Compound & Case & Method & Remark & NQCC C_Q for ¹⁷O [MHz] \\
\hline
amorphous InGaZnO$_{4}$ (a-InGaZnO$_{4}$) & O atom (bonded to 2 Ga and 1 Zn; 3.91 Å from the defect) at an O vacancy (charge +2; the missing O was bonded to 1 Ga and 3 Zn; nearest metals Zn at 2.1 Å, Zn at 2.6 Å, Zn at 2.7 Å, Ga at 2.9 Å and In at 3.5 Å) & HSE06 on r²SCAN geometries & such values missed their lab check; a learned potential made the glass & 3.82 \\